Task: estimate the DFT-r2SCAN result for BiGa2OF7 (space group Imm2, orthorhombic).
Answer: atomic volume 14.2 Å³ per atom

Task: estimate the DFT-r2SCAN result for WPd5Ag2 (space group I4/mmm, tetragonal).
Answer: atomic volume 15.5 Å³ per atom